Calculated properties

formula, space group, theory, enthalpy of formation [eV/atom]
HfIrSn, F-43m, RPA@r²SCAN, -0.73
sodium gallium telluride (NaGaTe₂), "Cccm, orthorhombic", hybrid DFT (HSE06), -0.64
Co-Ni compound Co₅Ni, "Cmmm, orthorhombic", SevenNet-0 (machine-learned potential), 0.01
ordered GeTe₀.₅Se₀.₅, "P4/mmm, tetragonal", DFT (LDA), -0.15